First-principles data

crystal  case  functional  remark  reaction enthalpy at 298 K [eV]
reaction MoO2I2(g) + H2O(g) → Mo(s) + 3/2 O2(g) + 2 HI(g)  -  ωB97M(2) with measured sublimation enthalpies  the same calculation in ωB97M-V missed its lab check  7.37
reaction Ru(Me-amd)2(CO)2(g) + 3 HCHO(g) → Ru(s) + 2 C2H4(g) + 4 HCN(g) + 5 CO(g) + 6 H2(g)  Me-amd: N,N'-dimethylacetamidinate  ωB97M(2) with measured sublimation enthalpies  the same calculation in ωB97M-V missed its lab check  7.55